| crystal | system | theory | remark | activation barrier (from the adsorbed state) [eV] | transition-state energy (relative to the separated reactants) [eV] | reverse barrier (from an intermediate) [eV] | overall barrier (largest rise from any state to a later one, desorption included) [eV] |
|---|---|---|---|---|---|---|---|
| α-quartz SiO2(0001) with 9.7 geminal silanols per nm² | reaction O-H* + WF6 → O-WF5* + HF (first ligand exchange), calculated in a cell of 1.44 square nanometers | HSE06-D3(BJ)//r2SCAN+rVV10 with a ωB97M-V cluster correction | r2SCAN+rVV10 missed its lab check on barriers; a lower path may exist | 0.88 | 0.56 | 0.29 | 0.88 |